Q: What does HISS give for the Na_i–Ge_Si complex in low quartz (silicon dioxide) (net spin 0 μB at charge +1 and 1 μB at charge 0, in a metastable form at charge +1) (remark: one charge is never the lowest (negative U); one vibration describes it poorly; from an extrapolated curve; such values missed their lab check)?
A: The Huang–Rhys S of the final charge state 0 after a vertical transition at the geometry of charge state +1 is 120.

Q: What does DFT (r2SCAN) give for the Cu_i–La_Hf complex in monoclinic hafnia (net spin 1 μB at charge +1 and 0 μB at charge 0) (remark: one vibration describes it poorly; such values missed their lab check)?
A: The Huang–Rhys S of the final charge state +1 after a vertical transition at the geometry of charge state 0 is 61, the effective phonon energy at charge +1, +1/0 configuration coordinate is 22 meV, the Huang–Rhys S of the final charge state 0 after a vertical transition at the geometry of charge state +1 is 62, the effective phonon energy at charge 0, +1/0 configuration coordinate is 18 meV and the emission FWHM at 0 K for electron capture in charge state +1 is 0.42 eV.

Task: estimate the DD-r²SCAN result for Ni_i in sapphire (aluminum oxide) (net spin 1 μB at charge -1 and 0 μB at charge -2) (remark: one charge is never the lowest (negative U); one vibration describes it poorly; such values missed their lab check).
Answer: Huang–Rhys S of the final charge state -1 after a vertical transition at the geometry of charge state -2 43, effective phonon energy at charge -1, -1/-2 configuration coordinate 35 meV, Huang–Rhys S of the final charge state -2 after a vertical transition at the geometry of charge state -1 38 and effective phonon energy at charge -2, -1/-2 configuration coordinate 59 meV